First-principles data

According to r2SCAN on HSE06 geometries, a complex of a substitutional B atom and a substitutional Si atom (B_C–Si_C) in C (Fd-3m, no. 227) (charge 0, spin 1/2, about C3v symmetry, nucleus: C with 4 C at 1.53 to 1.54 Å, 4.8 Å from the atom with the most spin, mean of 3 alike) (remark: in a test radical the isotropic part was over 25% off the all-electron value) has an isotropic ¹³C hyperfine coupling constant of 3.77 MHz and a dipolar part of the ¹³C hyperfine interaction, (A∥ − A_iso)/2 of 1.12 MHz.
According to PBEsol on HSE06 geometries, a complex of a C antisite on the Si site and a H interstitial defect (C_Si–H_i) in 3C-SiC (3C polytype, charge 0, spin 1/2, about C3v symmetry, nucleus: C with 4 Si at 1.88 to 1.89 Å, 4.37 Å from the atom with the most spin, mean of 3 alike) has an isotropic ¹³C hyperfine coupling constant of 26.4 MHz, a dipolar part of the ¹³C hyperfine interaction, (A∥ − A_iso)/2 of 0.88 MHz and a ∫(ρ↑ − ρ↓) dV over the atom's Voronoi cell of 0.013 electrons.